Formula & Theory & Closest Al(ads)–Rh(surf) contact [angstrom] & Shortest Al_ads–Al_surf distance [angstrom] & Closest F(ads)–Al(surf) contact [angstrom] & Closest H(ads)–Rh(surf) contact [angstrom] & d(Al–C) in the adsorbate [angstrom] & d(C–H) in the adsorbate [angstrom] \\
\hline
AlH(CH3)F on Al/Rh-terminated RhAl(110) & rev-vdW-DF2 & 2.51 & 2.76 & 1.91 & 1.65 & 1.95 & 1.10 \\